Calculated properties

HfO2-on-SiO2 dielectric stack on the (001) surface of silicon, O atom (bonded to 2 Si at 1.60 to 1.61 Å with an angle of 135°; 4.0 Å from the defect's centre; 2.3 Å into the amorphous SiO2 from the SiO2/HfO2 interface nearest the channel's lower face) at an O vacancy (charge 0; 2.5 Å into the amorphous SiO2 from the Si/SiO2 interface at the channel's lower face) in a stack by HSE06 ΔSCF (remark: atoms' shifts narrowly missed their lab check; one small model of the interface; atoms move off their sites) → O 1s CLS vs. the same atom with the defect absent 0.05 eV
amorphous Al2O3 film on amorphous In3GaZn2O8, O atom (bonded to 1 H at 1.01 Å, 1 Zn at 2.02 Å and 2 In at 2.12 to 2.41 Å; bonded to the added H; 6.6 Å into the amorphous In3GaZn2O8 from the other interface) at Sn on In's site with added H (charge +2; 7.1 Å into the amorphous In3GaZn2O8 from the interface) in a stack by HSE06 ΔSCF (remark: atoms' shifts narrowly missed their lab check; one small model of the interface) → O 1s CLS vs. the same atom with the defect absent 2.42 eV
SiO2 on the basal planes of 4H-SiC, O atom (bonded to 2 Si at 1.59 to 1.60 Å with an angle of 133°; 3.0 Å from the defect's centre; 1.8 Å into the amorphous SiO2 from the interface at the C face (000-1) of 4H-SiC) at a C dangling bond (backed by three Si) with added F (charge 0; 0.2 Å into the 4H-SiC from the interface at the C face (000-1) of 4H-SiC) in a stack by HSE06 ΔSCF (remark: atoms' shifts narrowly missed their lab check; one small model of the interface) → O 1s core-level shift with respect to the mean binding energy in the interior of a-SiO2 without the defect -0.71 eV
amorphous HfO2 film on amorphous InGaZnO4, O atom (bonded to 1 H at 0.97 Å and 2 Hf at 2.09 to 2.22 Å; bonded to the added H; 6.0 Å into the amorphous HfO2 from the interface) at an O vacancy with added 2 H (charge +4; 5.3 Å into the amorphous HfO2 from the interface) in a stack by HSE06 ΔSCF (remark: atoms' shifts narrowly missed their lab check; one small model of the interface; includes a wider rearrangement of the stack; the passivant doesn't stay bonded at the defect) → O 1s core-level shift with respect to the mean binding energy in the interior of a-HfO2 without the defect 2.26 eV
hydroxylated hexagonal La2O3(0001) surface at a coverage of 10.0 OH nm⁻², O atom (in C4H13N2OZr; bonded to H and Zr; accepting an H bond from O) of the adsorbed product of the step O-Zr(NMe2)3* + H2O → O-Zr(NMe2)2(OH)* + HNMe2 (earlier: Zr(NMe2)4 binds at O-H and loses NMe2 as HNMe2), adsorbate coverage of 0.83 per nm² by r2SCAN ΔSCF on r2SCAN+rVV10 geometries (remark: not checked against measurements; one of several forms of this termination; the surface is metastable, as it has a lower form; the product may have lower forms; a little less sure, as it converged slowly) → O 1s CLS relative to O coordinated to 2 H in an isolated H2O molecule -5.61 eV, screening term in ΔE_B(O 1s) relative to O bound to 2 H in H2O(g) -3.04 eV
SiO2/Si(001) (model 2), O atom (bonded to 2 Si at 1.64 to 1.65 Å with an angle of 163°; 3.8 Å from the defect's centre; 2.4 Å into the amorphous SiO2 from the other interface) at interstitial H (charge +1; 5.4 Å into the amorphous SiO2 from the interface) in a stack by r2SCAN ΔSCF on HSE06 geometries (remark: atoms' shifts narrowly missed their lab check; one small model of the interface) → O 1s CLS vs. the same atom with the defect absent 0.63 eV
a-In-Ga-O (cation ratio In:Ga = 2:1), O atom (of those within 4 Å) whose 1s level changes most at interstitial H (charge -1) by HSE06 ΔSCF on r2SCAN geometries (remark: not checked against measurements; a learned potential made the glass; without the cell's charged background, about 0.2 eV higher per unit of positive charge; some sites aren't minima in HSE06; some sites include a lasting rearrangement of the glass; most sites probably have a lower form) → O 1s core-level shift (CLS) from the mean O 1s binding energy of the defect-free film, averaged over the 6 sites with 3 In and 1 Ga nearest neighbours -0.14 eV, average O 1s chemical shift for oxygen bonded to 4 In (4 sites, relative to the mean oxygen binding energy in the defect-free film) -0.35 eV
hydroxylated monoclinic HfO2(-111), with 2.3 terminal OH and 2.3 bridging OH per nm², O atom (in C6H14O3V; bonded to C and V, and to Hf of the surface; one of 2 alike) of the adsorbed product of the step O-H* + VO(OiPr)3 → O-VO(OiPr)2* + iPrOH, coverage 0.76 per nm² by r2SCAN ΔSCF on r2SCAN+rVV10 geometries (remark: not checked against measurements; the product may have lower forms) → core-level O 1s binding-energy shift (relative to O bonded to C and V in gaseous VO(OiPr)3) -0.13 eV, initial-state part of the O 1s shift (relative to O bonded to C and V in gaseous VO(OiPr)3) 0.92 eV, final-state (screening) part of the O 1s shift (relative to O bonded to C and V in gaseous VO(OiPr)3) -1.05 eV
hydroxylated bixbyite In2O3(111) surface with 3.4 bridging OH groups per nm², O atom (in C2H6InO3; bonded to C and O) of the adsorbed product of the step O-InMe2* + O3 → O-InMe(CH2-OOOH)* (earlier: InMe3 binds at O-H and loses Me as CH4), adsorbate coverage of 0.56 per nm² by PBEsol ΔSCF on r2SCAN+rVV10 geometries (remark: not checked against measurements; the product may have lower forms; less sure, as electrons probably drifted into a level that the hole pulls down) → O 1s core-level shift (CLS) from O bonded to O in the free O3 molecule -3.97 eV
amorphous In-Ga-Zn-O (In:Ga:Zn = 3:1:1), O atom (neighbours Ga at 1.89 Å (which has 4 O), Zn at 2.08 Å (4 O), In at 2.15 Å (5 O), In at 2.18 Å (6 O); 2.64 Å from the defect) at an O vacancy holding one H (charge +1; as H on metal; the missing O was bonded to 2 In and 2 Zn; nearest metals Zn at 1.7 Å, Zn at 1.8 Å, In at 2.5 Å, In at 2.7 Å and Zn at 3.6 Å) by LAK ΔSCF on r2SCAN geometries (remark: not checked against measurements; a learned potential made the glass; without the cell's charged background, about 0.2 eV higher per unit of positive charge) → XPS chemical shift ΔE_b of the O 1s level relative to its mean in the defect-free film 0.68 eV
a-In-Ga-O (cation ratio In:Ga = 1:2), O atom (neighbours Ga at 1.81 Å (which has 4 O), Ga at 1.85 Å (4 O), In at 2.15 Å (6 O); 3.62 Å from the defect) at an O vacancy with one H 2.7 Å away (charge -1; as H on metal; the missing O was bonded to 1 In and 2 Ga; the metals nearest to the vacant site are Ga at 0.8 Å, In at 2.3 Å, Ga at 2.8 Å, Ga at 3.2 Å and Ga at 3.5 Å) by HSE06 ΔSCF on r2SCAN geometries (remark: not checked against measurements; a learned potential made the glass; metals trap two of the electrons, and in HSE06 such forms are almost never as stable as charge +1; without the cell's charged background, about 0.2 eV higher per unit of positive charge) → XPS chemical shift ΔE_b of the O 1s level relative to its mean in the defect-free film -0.32 eV
bare (010) β-Ga2O3, O atom (in C4H10AlO; bonded to C and Al, and to Ga of the surface) of reacted AlMe2(OiPr) (split into C4H10AlO (on Ga and O) and CH3 (on Ga)), adsorbate coverage of 0.73 per nm² by r2SCAN ΔSCF on r2SCAN+rVV10 geometries (remark: not checked against measurements; the surface is metastable, as it has a lower form; other products may be lower) → chemical shift ΔE_b of the O 1s photoelectron line, taking O attached to C and Al in gas-phase AlMe₂(OiPr) as zero 0.55 eV, initial-state part of the O 1s shift (relative to O bonded to C and Al in gaseous AlMe2(OiPr)) 1.95 eV, final-state (screening) part of the O 1s shift (relative to O bonded to C and Al in gaseous AlMe2(OiPr)) -1.40 eV
GaN/SiO2 heterostructure formed on the polar surfaces of GaN, O atom (bonded to 1 Si at 1.60 Å and 1 Ga at 1.80 Å with an angle of 118°; 5.2 Å from the defect's centre; 1.1 Å into the amorphous SiO2 from the interface at the Ga face (0001) of GaN) at an O vacancy with added H (charge -1; 0.9 Å into the amorphous SiO2 from the interface at the Ga face (0001) of GaN) in a stack by HSE06 ΔSCF (remark: atoms' shifts narrowly missed their lab check; one small model of the interface; atoms move off their sites) → O 1s CLS vs. the same atom with the defect absent -0.35 eV
wurtzite BeO (space group P63mc), F on O's site next to interstitial H, charge -2, atom: O with 3 Be at 1.57 to 1.58 Å, 3.7 Å from the defect by PBEsol ΔSCF on r2SCAN geometries (remark: such values missed their lab check) → O 1s binding energy shift with respect to the pristine bulk -2.06 eV
amorphous Ga-Zn oxide (Ga:Zn = 1:2), O atom (neighbours Ga at 1.82 Å (which has 4 O), Zn at 1.91 Å (5 O), Zn at 1.91 Å (4 O); 3.08 Å from the defect) at an O vacancy holding two H (charge 0; as two H on metals; the missing O was bonded to 1 Ga and 3 Zn; nearest metals Zn at 2.0 Å, Ga at 2.2 Å, Zn at 2.3 Å, Zn at 2.3 Å and Ga at 3.3 Å) by HSE06 ΔSCF on r2SCAN geometries (remark: not checked against measurements; a learned potential made the glass) → XPS chemical shift ΔE_b of the O 1s level relative to its mean in the defect-free film -0.26 eV
amorphous ZrO2 film on amorphous Al2O3, O atom (bonded to 4 Zr at 2.15 to 2.68 Å; 5.1 Å from the defect's centre; 5.1 Å into the amorphous ZrO2 from the other interface) at an O vacancy (charge 0; 5.6 Å into the amorphous ZrO2 from the interface) in a stack by HSE06 ΔSCF (remark: atoms' shifts narrowly missed their lab check; one small model of the interface) → O 1s core-level shift with respect to the mean binding energy in the interior of a-ZrO2 without the defect -0.18 eV